*RuF5 → *RuF4 + *F on CO*-precovered Ru(0001), 7.9 CO* nm⁻², slab cell with a surface area of 1.02 nm² | rev-vdW-DF2 | Ru-F bond length in the transition state (breaking bond): 2.58 Å | imaginary frequency of the transition state (magnitude, rigid slab): 76 cm⁻¹ | Q_ads^TS (Bader, net): -1.50 e | ZPE correction to Ea,fwd: -0.04 eV